Computed values

Formula	Symmetry	Functional	Result
TaCrAl	Imma	DFT (r2SCAN)	5d-projected electron count per Ta site in the occupied bands 4.0; centroid of the occupied Ta 5d PDOS (E_F = 0) -1.80 eV; 3d-projected electron count per Cr site in the occupied bands 5.1; centroid of the occupied Cr 3d PDOS (E_F = 0) -2.05 eV; 3p-projected electron count per Al site in the occupied bands 2.4; centroid of the occupied Al 3p PDOS (E_F = 0) -3.33 eV
Ta2CN	P4/mmm	DFT (r2SCAN)	average net Bader charge per Ta atom 1.98 e; average net Bader charge per C atom -2.07 e; average net Bader charge per N atom -1.90 e
AgZn(SO4)2	C2/m	r2SCAN shifted to the HSE06 gap	calculated energy difference ΔE (absorption onset minus band gap) 0.28 eV; lowest photon energy with direct absorption coefficient α_dir ≥ 10 μm⁻¹ 1.86 eV; direct optical absorption coefficient α at λ = 589 nm 27 per μm; ideal solar cell efficiency η (thickness L = 0.5 μm, direct absorption) 22.9 %
Ca4Pd3	C2/m	DFT (r2SCAN)	mean atomic volume 26.1 Å3/atom
NaLiPaBr6	P-31c	r2SCAN+rVV10	average net Bader charge per Na atom 0.88 e; average net Bader charge per Li atom 0.91 e; average net Bader charge per Pa atom 2.34 e; average net Bader charge per Br atom -0.69 e
orthorhombic FeGaO3	Pna21	r2SCAN+U	B/G ratio 2.51; longitudinal speed of sound 7.31 km/s; transverse wave speed c_T 3.73 km/s; average elastic wave velocity v_m 4.18 km/s; Debye temperature 569 K; κ_L,min 1.7 W m⁻¹ K⁻¹
Ba3MgH8	P63mc	r2SCAN shifted to the HSE06 gap	lowest photon energy with direct absorption coefficient α_dir ≥ 1 μm⁻¹ 4.01 eV; calculated energy difference ΔE (absorption onset minus band gap) 0.38 eV; lowest photon energy with direct absorption coefficient α_dir ≥ 10 μm⁻¹ 4.27 eV; direct optical absorption coefficient α at λ = 589 nm 0.00 per μm; ideal solar cell efficiency η (thickness L = 0.5 μm, direct absorption) 0.0 %
Hf3IrPd2Al3	P-62m	DFT (r2SCAN)	3p-projected electron count per Al site in the occupied bands 2.4; centroid of the occupied Al 3p PDOS (E_F = 0) -3.20 eV
Mg6Au5In	Immm	DFT (r2SCAN)	mean Mg Bader volume 5.9 Å3; mean Au Bader volume 31.1 Å3; mean In Bader volume 27.2 Å3
Sc5NS4	I4/m	DFT (r2SCAN)	ε_2^inter(3 eV) 1.6; ε_2^inter(5 eV) 6.7
AgCuGa2Te2Se2	C2	r2SCAN+rVV10	hole effective mass at 8° from the a axis 0.54 m0; b-axis hole effective mass 0.60 m0; hole eff. mass (8° from ab-plane normal) 1.0 m0
MgCu2Au	Pmmn	DFT (r2SCAN)	elastic shear modulus 34.7 GPa; Young's modulus 94.6 GPa; ν 0.36; density 10 g/cc; bulk modulus of elasticity 116 GPa; A_U 1.0